Computed values

At the harmonic transition-state theory on RPBE//rev-vdW-DF2 level, the dissociation step *Al(CH3)Cl2 → *AlCl2 + *CH3 on the (111) facet of Rh shows a log10 of the forward rate constant in s⁻¹ (200 °C) of 10.6, a log10 of the forward rate constant in s⁻¹ (300 °C) of 10.8, a log10 of the forward rate constant in s⁻¹ (400 °C) of 10.9, a log10 of the backward rate constant in s⁻¹ (300 °C, per site at unit coverages) of 10.8 and a log10 of the reaction probability per collision from the gas (300 °C) of -0.1.

At the harmonic transition-state theory on rev-vdW-DF2 level, the elementary step *SiH2N(C(CH3)(NCH(CH3)2))(CH(CH3)2) → *SiH2 + *iPr-amd on the Si termination of NiSi2(111) (iPr-amd: N,N'-diisopropylacetamidinate) (remark: this method missed its lab check on barriers) shows a log10 of the forward rate constant in s⁻¹ (200 °C) of 6.3, a log10 of the forward rate constant in s⁻¹ (300 °C) of 7.6, a log10 of the forward rate constant in s⁻¹ (400 °C) of 8.5 and a log10 of the backward rate constant in s⁻¹ (300 °C, per site at unit coverages) of 7.2.

At the harmonic transition-state theory on optB88-vdW//rev-vdW-DF2 level, the reaction N2* → 2 N* on Hf/N-terminated HfN(100) (remark: the same calculation in rev-vdW-DF2 missed its lab check on barriers; the program warned about an electronic state; a much lower path may exist; an earlier saddle may be higher) shows a log10 of the forward rate constant in s⁻¹ (200 °C) of -15.6, a log10 of the forward rate constant in s⁻¹ (300 °C) of -10.9, a log10 of the forward rate constant in s⁻¹ (400 °C) of -7.6, a log10 of the backward rate constant in s⁻¹ (300 °C, per site at unit coverages) of 0.7 and a log10 of the reaction probability per collision from the gas (300 °C) of -19.6.

According to harmonic transition-state theory on r2SCAN+rVV10//rev-vdW-DF2, AlH(CH3)2Cl* → AlH(CH3)2* + Cl* on Al/Co-terminated CoAl(110) (remark: the same calculation in rev-vdW-DF2 missed its lab check on barriers; no saddle, as the path falls straight to the products; the slab's lower magnetic state isn't used; further bonds break past the saddle) has a log10 of the forward rate constant in s⁻¹ (200 °C) of 13.0, a log10 of the forward rate constant in s⁻¹ (300 °C) of 13.1, a log10 of the forward rate constant in s⁻¹ (400 °C) of 13.1 and a log10 of the backward rate constant in s⁻¹ (300 °C, per site at unit coverages) of 8.1.

According to harmonic transition-state theory on rev-vdW-DF2, the reaction Mo(Cp)* → Mo(cyclo[CCHCHCHCH])* + H* on Mo(111) (remark: this method missed its lab check on barriers) has a log10 of the forward rate constant in s⁻¹ (200 °C) of 1.3, a log10 of the forward rate constant in s⁻¹ (300 °C) of 3.3, a log10 of the forward rate constant in s⁻¹ (400 °C) of 4.7 and a log10 of the backward rate constant in s⁻¹ (300 °C, per site at unit coverages) of 4.3.

According to harmonic transition-state theory on optB88-vdW//rev-vdW-DF2, the dissociation of adsorbed CHCHCC(C)O into adsorbed CCHCC(C)O and H on Ir(211) (remark: the same calculation in rev-vdW-DF2 missed its lab check on barriers) has a log10 of the forward rate constant in s⁻¹ (200 °C) of 4.5, a log10 of the forward rate constant in s⁻¹ (300 °C) of 6.0, a log10 of the forward rate constant in s⁻¹ (400 °C) of 7.1 and a log10 of the backward rate constant in s⁻¹ (300 °C, per site at unit coverages) of 6.4.

At the harmonic transition-state theory on rev-vdW-DF2 level, the reaction RuO(PhEt)* → Ru(PhEt)* + O* on Ru(10-15) (PhEt: ethylbenzene) (remark: this method missed its lab check on barriers; the barrier may be too low, as DFT didn't follow the whole path) shows a log10 of the forward rate constant in s⁻¹ (200 °C) of 10.6, a log10 of the forward rate constant in s⁻¹ (300 °C) of 11.0, a log10 of the forward rate constant in s⁻¹ (400 °C) of 11.3 and a log10 of the backward rate constant in s⁻¹ (300 °C, per site at unit coverages) of 5.6.

According to harmonic transition-state theory on RPBE//rev-vdW-DF2, the reaction Mo(N(CH3)2)3(NH3)* → Mo(N(CH3)2)2(NH3)* + N(CH3)2* on Mo/N-terminated β-Mo2N(001) has a log10 of the forward rate constant in s⁻¹ (200 °C) of 11.9, a log10 of the forward rate constant in s⁻¹ (300 °C) of 12.1, a log10 of the forward rate constant in s⁻¹ (400 °C) of 12.2 and a log10 of the backward rate constant in s⁻¹ (300 °C, per site at unit coverages) of 2.0.